Computed values

crystal & space group & system & theory & remark & surface energy [J m-2] \\
\hline
MgCrO$_{3}$ (10$\bar{1}$1) & R$\bar{3}$, No. 148 & 8.2 Å thick layer & DFT (LDA) & doubtful: it includes the strain energy of another functional's geometry & 1.81 \\
SrNi$_{2}$Si$_{2}$ (101) & I4/mmm, No. 139 & 7.5 Å thick layer & DFT (r2SCAN) & - & 1.10 \\
Mg3Zn2Sn & P4/mmm & (110) surface, 9.4 Å film & DFT (r2SCAN) & - & 0.65 \\
InNiBi (110) & F$\bar{4}$3m, No. 216 & 4.5 Å thick layer & DFT (r2SCAN) & - & 0.61 \\
IrGe2 & Fm-3m & (110) surface, 16.7 Å film & DFT-PBEsol & - & 1.22 \\
V$_{11}$Co (001) & Immm, No. 71 & 6.1 Å thick layer & DFT (r2SCAN) & - & 3.00 \\
CaLa$_{2}$Te$_{3}$ (10$\bar{1}$0) & P$\bar{3}$m1, No. 164 & 15.5 Å thick layer & BLYP & doubtful: it includes the strain energy of another functional's geometry & 0.69 \\
Co$_{2}$PdNi$_{4}$ (11$\bar{2}$0) & R3m, No. 160 & 5.0 Å thick layer & DFT (r2SCAN) & doubtful: it includes the strain energy of another functional's geometry & 2.15 \\
Ga$_{4}$BAs$_{4}$Sb (11$\bar{2}$0) & R3m, No. 160 & 3.9 Å thick layer & hybrid DFT (HSE06) & doubtful: it includes the strain energy of another functional's geometry & 0.35 \\
CaTaIr (100) & P4/nmm, No. 129 & 6.7 Å thick layer & PET-MAD-S 1.6 (machine-learned potential) & - & 1.70 \\
Ni3Cu4 & C2/m & (100) surface, 12.3 Å film & PET-OMat-S (machine-learned potential) & - & 1.92 \\
NiWO4 & P21/c & (001) surface, 5.0 Å film & DFT-PBEsol & - & 0.95 \\